Compound  System  Functional  Remark  Quadrupole coupling C_Q of ¹¹⁵In [MHz]
a-InGaZnO4 obtained at a quenching rate of 270 K ps⁻¹  In atom (bonded to 6 O at 2.08 to 2.37 Å), defect-free, quenched sample 5  r2SCAN with semicore states  such values missed their lab check, which had only other elements; a learned potential made the glass; the sign means little, as η is near 1  -143